Simulation summary

Cu4MnTe4 [I-42m]
functional: SCAN
magnetic moment per atom: 0.4 μ_B/atom

Li2UTe3 [C2/m, no. 12]
functional: r2SCAN meta-GGA
remark: doubtful: it includes the strain energy of another functional's geometry
enthalpy of formation: -1.1 eV per atom